Calculated properties

[DFT (PBEsol)] cadmium indate (I4_1/amd), substitutional Ta on the In site (Ta_{In}), 1 in every 8 substituted (remark: doubtful): substitutional energy = -2.15 eV
[DFT (PBEsol)] barium iridium oxide Ba3IrO7 (P4/mbm): volume per atom = 15.3 Å3/atom
[r2SCAN meta-GGA] copper indium gallium oxide Cu4In3GaO8 (P2/m), neutral missing O atom (V_{O}) (site 2 of 4), 32 atoms per supercell: largest atomic shift in the host crystal = 0.390 Å
[DFT (PBEsol)] Mg3Sc2SiO8 (Cm), neutral Mg on the Sc site (Mg_{Sc}) (site 1 of 2), relative to the pure elements, supercell of 28 atoms: E_f = 4.90 eV
[HSE12s] Co-Cu-Al compound Co2CuAl3 (P4/mmm), (101)-oriented surface, thickness t = 10.8 Å: computed band gap = 0.00 eV
[DFT (PBEsol)] In2GaP2As (010) surface (Cm), thickness t = 4.1 Å: CBM depth below vacuum = 3.66 eV
[HSE06 hybrid DFT] AlB2-type magnesium diboride, substitutional Be on the Mg site (Be_{Mg}), 1 in every 24 substituted: substitutional energy = 1.11 eV
[SevenNet-l3i5 (machine-learned potential)] Y-Ni-Au-In compound Y3Ni2AuIn3 (P31m), substitutional La on the Y site (La_{Y}), 1 in every 9 substituted: substitutional energy = 0.09 eV
[r²SCAN+rVV10] CsRbNa2Se2 (P4mm), Sr substituting for Na, 1 in 8 (remark: doubtful: it includes the strain energy of another functional's geometry): substitutional energy = 0.50 eV
[optB88-vdW] Ba2Pd6AlSb (R-3m), (11-20) surface, 10.3 Å film (remark: doubtful: the cell's symmetry or starting geometry may have kept it from a lower structure): work function Φ = 4.15 eV
[HSE06 hybrid DFT] SrGeOSe2 (100) surface (P2_12_12_1), thickness t = 9.3 Å: CBM depth below vacuum = 3.19 eV
[BEEF-vdW] Zr6C3O2 (C2/m): computed band gap = 0.00 eV
[HSEsol] silica (P6_322), substitutional Te on the Si site (Te_{Si}), 1 in every 12 substituted: computed max. energy gap near EF = 4.987 eV, computed ε(lowest unoccupied) − ε(highest occupied) = 4.987 eV; vs experimental value: undoped SiO2 (phase not stated): band gap = 8.8 eV
[r²SCAN+rVV10+SOC] Ti-Ru compound Ti3Ru (Cmcm): electronic DOS in a window of about ±0.2 eV centered on the Fermi energy = 0.879 states/eV per atom
[HSE06 hybrid DFT] Mg-Y-Ag compound Mg4Y5Ag (P4/mmm), neutral missing Mg atom (V_{Mg}) (8-fold site), relative to the pure elements, supercell of 40 atoms (remark: doubtful: it includes the strain energy of another functional's geometry): E_f = 1.79 eV
[r2SCAN meta-GGA] CrAsSe (P213), (001) surface, 6.0 Å film: CBM depth below vacuum = 4.78 eV